With MACE-MPA-0 (machine-learned potential), we obtain for NNbV in P3m1, no. 156 a volume of 12.1 Å^3/atom.
With r²SCAN, we obtain for CSnZr2 MAX phase in P63/mmc, no. 194 (-0.75% (0001) biaxial strain) a volume of 17.9 Å^3/atom.